DFT results

Q: What does r2SCAN meta-GGA give for Ce4CuIn3 (space group P4/mmm)?
A: The ρ_calc is 8.172 g/cm³, the average nearest-neighbor distance ⟨d_NN⟩ is 3.168 Å, the lattice parameter along the a axis is 3.258 Å, the c is 18.54 Å and the mean first-shell distance ⟨R⟩ for the Ce site is 3.292 Å.